When the reaction Ru(tmm)(CO)3 → Ru(CO)3* + tmm* (Ru(tmm)(CO)3 = tricarbonyl(trimethylenemethane)ruthenium) at a full inhibitor layer of butyltrihydroxysilane (bound by Si(nBu)(OH)3 → SiC4H11O3* + ½ H2; 5.4 per nm²), less one molecule per cell, on bare Cu(111) (1.48 nm² cell, gas at 10 Pa) is calculated with transition-state theory on rev-vdW-DF2//r2SCAN+rVV10 (remark: not checked against measurements; a lower path may exist; a surface atom is drawn up, over an unknown barrier; from a constrained structure, not a true saddle; its electronic state is in doubt; the inhibitors move aside, over an unknown barrier; the reference layer relaxed to a lower form; with estimated vibrations), the activation energy for reaction out of the adsorbed state from the Arrhenius equation at 250 °C is 4.05 eV, the log10 of the first-order rate constant for reaction of the adsorbed species, in s⁻¹, at 250 °C is -25.7 and the log10 of the reactive sticking probability at 250 °C is -41.2.

We ran transition-state theory on r2SCAN+rVV10 on the reaction MoCl5 → MoCl4* + Cl* on a-HfO2 with 6.7 F/nm² (10 Pa gas pressure, 1.19 nm² cell) (remark: this method missed its lab check on sticking probabilities; a lower path may exist; one patch of a glass that a learned potential made; the slab has a lower form) and found that its activation energy for reaction out of the adsorbed state from the Arrhenius equation at 250 °C is 0.06 eV, its base-10 logarithm of the Arrhenius A factor for reaction from the adsorbed precursor state in s⁻¹ at 250 °C is 12.2, its log10 of the first-order rate constant for reaction of the adsorbed species, in s⁻¹, at 250 °C is 11.6, its log10 of the reverse rate constant in s⁻¹ at 250 °C is 7.1 and its lg(rf / s⁻¹) per site, reverse reaction excluded, T = 250 °C is 4.1.

We ran transition-state theory on r2SCAN+rVV10 on the reaction O-H* + MoCl5 → O-MoCl4* + HCl at a full inhibitor layer of ethanol (bound by EtOH + OH* → C2H5O* + H2O; 3.4 per nm²) on amorphous WO3 with 4.1 × 10¹⁴ OH/cm² (model of W native oxide) (10 Pa gas pressure, 1.46 nm² cell) (remark: not checked against measurements; a surface atom is drawn up, over an unknown barrier; from a constrained structure, not a true saddle; one patch of a glass that a learned potential made; the products lie above the transition state; with estimated vibrations) and found that its activation energy for reaction out of the adsorbed state from the Arrhenius equation at 400 °C is 0.61 eV, its base-10 logarithm of the Arrhenius A factor for reaction from the adsorbed precursor state in s⁻¹ at 400 °C is 13.2, its log10 of the first-order rate constant for reaction of the adsorbed species, in s⁻¹, at 400 °C is 8.6 and its log10 of the reactive sticking probability at 400 °C is -2.1.

When the reaction Ru(tmm)(CO)3 → Ru(tmm)(CO)2* + CO (Ru(tmm)(CO)3 = tricarbonyl(trimethylenemethane)ruthenium) at a full inhibitor layer of (tert-butyl)(dimethylamino)dimethylsilane (bound by SiMe2(tBu)(NMe2) + H* → SiC6H15* + C2H7N; 0.7 per nm²) on methylated amorphous SiO2 with 2.8 × 10¹⁴ Si-CH3/cm² and 1.4 × 10¹⁴ OH/cm² (SiOCH model) (10 Pa gas pressure, 1.45 nm² cell) is calculated with transition-state theory on ωB97M-V//r2SCAN+rVV10 (remark: not checked against measurements; a spectator ligand has slipped on or left its metal; from a constrained structure, not a true saddle; one patch of a glass that a learned potential made; the constraint may raise the top; the slab may have a lower form; the true top may be higher; with estimated vibrations), the activation energy for reaction out of the adsorbed state from the Arrhenius equation at 250 °C is 2.12 eV, the log10 of the first-order rate constant for reaction of the adsorbed species, in s⁻¹, at 250 °C is -7.3 and the log10 of the reactive sticking probability at 250 °C is -20.0.

We ran transition-state theory on optB88-vdW//r2SCAN+rVV10 on the reaction C11H26NSi* + H2O → C11H27NOSi + H* at a full inhibitor layer of (dimethylamino)dimethyl(octyl)silane (bound by SiMe2(nOct)(NMe2) → SiC11H26N* + CH3*; 1.3 per nm²) on clean W(110) surface (10 Pa gas pressure, 1.48 nm² cell) (remark: r2SCAN+rVV10 missed its lab check on layers' densities and losses; crowded by its periodic images; the adsorbed and transition states count from slightly different forms of the surface; the reference surface relaxed to a lower form) and found that its activation energy for reaction out of the adsorbed state from the Arrhenius equation at 250 °C is 1.23 eV and its log10 of the first-order rate constant for reaction of the adsorbed species, in s⁻¹, at 250 °C is 0.6.

When the reaction MoOCl4 → MoOCl3* + Cl* on amorphous InGaZnO4 with 6.9 OH per nm² (1.16 nm² cell, gas at 10 Pa) is calculated with transition-state theory on rev-vdW-DF2//r2SCAN+rVV10 (remark: this method missed its lab check on sticking probabilities; a higher saddle may lie on the way; includes a rearrangement of the surface; one patch of a glass that a learned potential made; other bonds change too; the adsorbed molecule has a nearly broken bond; the slab has a lower form), the activation energy for reaction out of the adsorbed state from the Arrhenius equation at 250 °C is 0.24 eV, the log10 of the first-order rate constant for reaction of the adsorbed species, in s⁻¹, at 250 °C is 9.5 and the lg(rf / s⁻¹) per site, reverse reaction excluded, T = 250 °C is 4.2.

We ran transition-state theory on r2SCAN+rVV10 on the reaction [C4H9O3P]H* + MoCl5 → [C4H9O3P]MoCl4* + HCl at a full inhibitor layer of butylphosphonic acid (bound by BuPO3H2 → PC4H10O3* + ½ H2; 4.8 per nm²) on clean Pt(111) surface (10 Pa gas pressure, 1.67 nm² cell) (remark: not checked against measurements; from a constrained structure, not a true saddle; the products lie above the transition state; with estimated vibrations) and found that its activation energy for reaction out of the adsorbed state from the Arrhenius equation at 400 °C is 0.66 eV, its base-10 logarithm of the Arrhenius A factor for reaction from the adsorbed precursor state in s⁻¹ at 400 °C is 13.2, its log10 of the first-order rate constant for reaction of the adsorbed species, in s⁻¹, at 400 °C is 8.3 and its log10 of the reactive sticking probability at 400 °C is -5.7.

When the reaction Ru(EtCp)2 → C14H17Ru* + H* (by C-H scission, on the surface's metal atoms; Ru(EtCp)2 = bis(ethylcyclopentadienyl)ruthenium) at a full inhibitor layer of methanesulfonic acid (bound by MeSO3H → CH3SO3* + ½ H2; 5.6 per nm²) on bare TiN(100) (1.78 nm² cell, gas at 10 Pa) is calculated with transition-state theory on r2SCAN+rVV10 (remark: not checked against measurements; a surface atom is drawn up, over an unknown barrier; from a constrained structure, not a true saddle; its electronic state is in doubt; with estimated vibrations), the activation energy for reaction out of the adsorbed state from the Arrhenius equation at 250 °C is 6.55 eV, the base-10 logarithm of the Arrhenius A factor for reaction from the adsorbed precursor state in s⁻¹ at 250 °C is 13.5, the log10 of the first-order rate constant for reaction of the adsorbed species, in s⁻¹, at 250 °C is -49.7 and the log10 of the reactive sticking probability at 250 °C is -62.5.

When the reaction [C6H6N]* + Si(OH)(OtBu)3 → OH* + [C6H6N]Si(OtBu)3* (Si(OH)(OtBu)3 = tris(tert-butoxy)(hydroxy)silane) at a full inhibitor layer of aniline (bound by aniline → C6H6N* + ½ H2; 2.6 per nm²), less one molecule per cell, on clean Mo(110) surface (10 Pa gas pressure, 1.54 nm² cell) is calculated with transition-state theory on rev-vdW-DF2//r2SCAN+rVV10 (remark: not checked against measurements; with estimated vibrations), the activation energy for reaction out of the adsorbed state from the Arrhenius equation at 250 °C is 1.30 eV, the log10 of the first-order rate constant for reaction of the adsorbed species, in s⁻¹, at 250 °C is -0.4, the log10 of the reverse rate constant in s⁻¹ at 250 °C is 1.2 and the lg(rf / s⁻¹) per site, reverse reaction excluded, T = 250 °C is -5.1.

We ran transition-state theory on r2SCAN+rVV10 on the reaction O-H* + MoCl5 → O-MoCl4* + HCl on Si0.5Ge0.5(100) with Si–Ge dimers each carrying OH on the Si and H on the Ge, the OH alternating sides along the row (10 Pa gas pressure, 1.22 nm² cell) (remark: this method missed its lab check on sticking probabilities; one random arrangement of the alloy) and found that its activation energy for reaction out of the adsorbed state from the Arrhenius equation at 250 °C is 0.55 eV, its base-10 logarithm of the Arrhenius A factor for reaction from the adsorbed precursor state in s⁻¹ at 250 °C is 12.3, its log10 of the first-order rate constant for reaction of the adsorbed species, in s⁻¹, at 250 °C is 7.0, its log10 of the reverse rate constant in s⁻¹ at 250 °C is 10.6 and its log10 of the reactive sticking probability at 250 °C is 0.0.

We ran transition-state theory on optB88-vdW//r2SCAN+rVV10 on the reaction [C6H5O3P]H* + MoCl5 → [C6H5O3P]MoCl4* + HCl at a full inhibitor layer of phenylphosphonic acid (bound by PhPO3H2 + OH* → PC6H6O3* + H2O; 3.6 per nm²) on amorphous Al2O3 with 7.2×10¹⁴ OH/cm² (10 Pa gas pressure, 1.11 nm² cell) (remark: not checked against measurements; one patch of a glass that a learned potential made; the slab has a lower form; with estimated vibrations) and found that its activation energy for reaction out of the adsorbed state from the Arrhenius equation at 400 °C is 2.04 eV, its log10 of the first-order rate constant for reaction of the adsorbed species, in s⁻¹, at 400 °C is -5.0 and its log10 of the reactive sticking probability at 400 °C is -14.8.

We ran transition-state theory on r2SCAN+rVV10 on the reaction [C2H5O]* + Hf(NMe2)4 → NMe2* + [C2H5O]Hf(NMe2)3 (Hf(NMe2)4 = tetrakis(dimethylamido)hafnium) at a full inhibitor layer of ethanol (bound by EtOH + OH* → C2H5O* + H2O; 5.7 per nm²) on w-CoO(0001) with a bridging OH density of 5.7 × 10¹⁴ cm⁻² (Co native oxide model) (10 Pa gas pressure, 1.40 nm² cell) (remark: not checked against measurements; an unconfirmed saddle; with estimated vibrations) and found that its activation energy for reaction out of the adsorbed state from the Arrhenius equation at 250 °C is 2.03 eV, its base-10 logarithm of the Arrhenius A factor for reaction from the adsorbed precursor state in s⁻¹ at 250 °C is 9.9, its log10 of the first-order rate constant for reaction of the adsorbed species, in s⁻¹, at 250 °C is -9.7 and its log10 of the reactive sticking probability at 250 °C is -23.5.

When the reaction N-H* + HfCp(NMe2)3 → N-Hf(C5H5)(NMe2)2* + HNMe2 (HfCp(NMe2)3 = (cyclopentadienyl)tris(dimethylamido)hafnium) on β-Si3N4(0001) with 6.0 Si-H and 6.0 NH per nm² (1.50 nm² cell, gas at 10 Pa) is calculated with transition-state theory on r2SCAN+rVV10 (remark: this method missed its lab check on sticking probabilities), the activation energy for reaction out of the adsorbed state from the Arrhenius equation at 250 °C is 1.62 eV, the base-10 logarithm of the Arrhenius A factor for reaction from the adsorbed precursor state in s⁻¹ at 250 °C is 9.3, the log10 of the first-order rate constant for reaction of the adsorbed species, in s⁻¹, at 250 °C is -6.3, the log10 of the reverse rate constant in s⁻¹ at 250 °C is 9.6 and the log10 of the reactive sticking probability at 250 °C is -18.5.

When the reaction C2H5S* + H2 → C2H6S + H* at a full inhibitor layer of diethyl sulfide (bound by Et2S → C2H5S* + C2H5*; 2.5 per nm²) on bare Ru(0001) (1.57 nm² cell, gas at 10 Pa) is calculated with transition-state theory on rev-vdW-DF2//r2SCAN+rVV10 (remark: r2SCAN+rVV10 missed its lab check on layers' densities and losses; a bond of the adsorbed molecule is much longer than in the gas; the reference surface relaxed to a lower form), the activation energy for reaction out of the adsorbed state from the Arrhenius equation at 250 °C is 1.24 eV and the log10 of the first-order rate constant for reaction of the adsorbed species, in s⁻¹, at 250 °C is 0.5.

When the reaction Ru(tmm)(CO)3 → Ru(tmm)(CO)2* + CO (Ru(tmm)(CO)3 = tricarbonyl(trimethylenemethane)ruthenium) on Si(110) slab with one H adsorbed on each Si atom of the top layer (10 Pa gas pressure, 1.25 nm² cell) is calculated with transition-state theory on ωB97M-V//r2SCAN+rVV10 (remark: r2SCAN+rVV10 missed its lab check on sticking probabilities), the activation energy for reaction out of the adsorbed state from the Arrhenius equation at 250 °C is 1.67 eV, the log10 of the first-order rate constant for reaction of the adsorbed species, in s⁻¹, at 250 °C is -2.9, the log10 of the reverse rate constant in s⁻¹ at 250 °C is 1.7 and the log10 of the reactive sticking probability at 250 °C is -16.5.

When the reaction O-H* + MoO2Br2 → O-MoO2Br* + HBr on model ruthenium native oxide, disordered RuO2 on Ru(0001), OH density 3.8 per nm² (10 Pa gas pressure, 1.57 nm² cell) is calculated with transition-state theory on rev-vdW-DF2//r2SCAN+rVV10 (remark: this method missed its lab check on sticking probabilities; includes a change of the surface's moments; its electronic state is in doubt; one patch of a glass that a learned potential made; the adsorbed molecule has a nearly broken bond), the activation energy for reaction out of the adsorbed state from the Arrhenius equation at 250 °C is 0.71 eV and the log10 of the first-order rate constant for reaction of the adsorbed species, in s⁻¹, at 250 °C is 6.8.